Computed values

compound	system	method	remark	result
CH3NH2* → CH2NH2* + H* on Al/Co-terminated CoAl(110)	-	harmonic transition-state theory on r2SCAN+rVV10//rev-vdW-DF2	the same calculation in rev-vdW-DF2 missed its lab check on barriers; the slab's lower magnetic state isn't used	200 °C forward rate constant, log10(k/s⁻¹) 6.2; 300 °C forward rate constant, log10(k/s⁻¹) 7.3; 400 °C forward rate constant, log10(k/s⁻¹) 8.1; log10 kb (s⁻¹ per site, unit coverages) at 300 °C 4.1; log10 of the reactive sticking coefficient at 300 °C 0.0
cyclopentadienyl dissociation to cyclo[CCHCHCHCH] + H on TiN(100) (N/Ti-terminated, all species adsorbed)	-	harmonic transition-state theory on rev-vdW-DF2	this method missed its lab check on barriers	200 °C forward rate constant, log10(k/s⁻¹) -9.1; 300 °C forward rate constant, log10(k/s⁻¹) -5.4; 400 °C forward rate constant, log10(k/s⁻¹) -2.8; log10 kb (s⁻¹ per site, unit coverages) at 300 °C 8.2
the reaction MoO2Br2* → MoO2Br* + Br* on Mo(110) precovered with 5.3 H per nm²	1.12 nm² cell	harmonic transition-state theory on RPBE//rev-vdW-DF2	it may split as it lands; may be too fast, as any rise to the separated fragments isn't counted	200 °C forward rate constant, log10(k/s⁻¹) 8.0; 300 °C forward rate constant, log10(k/s⁻¹) 8.8; 400 °C forward rate constant, log10(k/s⁻¹) 9.3
CH3CH(CH3)NC(CH3)NC(CH)CH3(ads) → CH3CH(CH3)NC(CH3)N(ads) + CH3CCH(ads) on mixed-terminated (Co/Si) CoSi(100)	-	harmonic transition-state theory on rev-vdW-DF2	this method missed its lab check on barriers	200 °C forward rate constant, log10(k/s⁻¹) 8.5; 300 °C forward rate constant, log10(k/s⁻¹) 9.4; 400 °C forward rate constant, log10(k/s⁻¹) 10.1; log10 kb (s⁻¹ per site, unit coverages) at 300 °C 7.6